HSE06 hybrid DFT run on CuAu-ordered Ga2AsP [P-4m2] (remark: doubtful: it includes the strain energy of another functional's geometry) finished: energy of mixing from GaP and GaAs in the F-43m structure = 8.498 meV/atom
PBE+D3(BJ) run on GaAl₅NP₂As₃ [Cm], neutral antisite P on the As sublattice (site 2 of 3), 36-atom supercell, elemental reference states (remark: doubtful: it includes the strain energy of another functional's geometry) finished: formation energy = -0.35 eV